1. clean 2×1-reconstructed Si(001) with two top layers of Ge, neutral Bi atom on Si's site, 2.36 nm² slab cell: RPBE//r2SCAN+rVV10 (remark: r2SCAN+rVV10 missed its lab check; may include the trapping of the dopant's carrier; the reference's carrier lies at the surface, so it depends on that one's depth) segregation energy to the 3rd atomic layer from the 9th, between the dimer rows (negative = energetically favored) -0.64 eV, segregation energy from the ninth to the fourth atomic layer (between the dimer rows), negative if favourable -0.36 eV, segregation energy to the 4th atomic layer from the 9th, under a dimer row (negative = energetically favored) -0.29 eV, energy change on moving the atom from the ninth to the sixth layer -0.17 eV